Calculated properties

| Crystal | Space group | Functional | Remark | Result |
|---|---|---|---|---|
| TaRuIrCu | Pmmm | SevenNet-l3i5 (machine-learned potential) | doubtful: it relaxed to a cell whose proportions differ from the given one's by over 8% | shear modulus (VRH average) 66.24 GPa; aggregate Young's modulus Y (VRH) 183.9 GPa; Poisson's ratio (Hill) 0.388; polycrystalline P-wave velocity 4.883 km s⁻¹; speed of sound (shear waves, polycrystal) 2.087 km s⁻¹; Debye temperature derived from elastic moduli 286.8 K |
| In3AlNP3 | Cm | DFT (LDA) | - | volume per atom 20.6 Å3/atom |